strontium gallium sulfide in No. 97 | r²SCAN shifted to the HSE06 gap | zero-frequency electronic refractive index 2.19 | high-frequency relative permittivity 4.82 | index of refraction at 589 nm 2.27 | long-wavelength Δn 0.145 | birefringence at 589 nm 0.163 | Abbe number 22